Bi3Sn2Ag3Au7 [P3m1], at 1.5 GPa by PBE -> change in volume -1.990 %
InGaSeS [P3m1], at 2 GPa by PBE+D3(BJ) -> change in volume -5.343 %
ordered Sn0.125Si0.875 [R3], at 4.5 GPa by PBEsol -> change in volume -4.978 %
AlNi2PtCu4 [R-3m], at 3 GPa by PBEsol -> change in volume -1.524 %
PbCdS2 [P4/mmm], at 6 GPa by PBE -> change in volume -8.239 %
ordered Hg0.5Zn0.5S [P3m1], at 8 GPa by LDA -> change in volume -8.724 %
LuY2O4Cl [P4/mmm], at 3 GPa by PBE -> change in volume -4.668 %
La4N2O3 [P-6m2], at 1.5 GPa by PBE -> change in volume -1.366 %
germanium monoxide [P4/nmm], at 1.5 GPa by r2SCAN+rVV10 -> change in volume -2.909 %
CuGe2Zn3O6 [P4mm], at 3 GPa by rev-vdW-DF2 -> change in volume -4.625 %
MgZnTe2 [R3m], at 0.5 GPa by PBEsol -> change in volume -1.120 %
BaTiO3 [Amm2], at 10 GPa by PBEsol -> change in volume -6.002 %